First-principles data

## the reaction O2* → 2 O* on Al/Cu-terminated η2-CuAl(001) (axes b < c < a)
rev-vdW-DF2 results
remark: the saddle has no imaginary mode on a rigid slab; it probably has a faster way to split; the saddle is mainly another motion than the bond's breaking
O-O distance in the transition state (breaking bond): 1.49 Å
net Bader charge on the adsorbate in the transition state: -1.64 e
zero-point correction to the forward barrier: -0.01 eV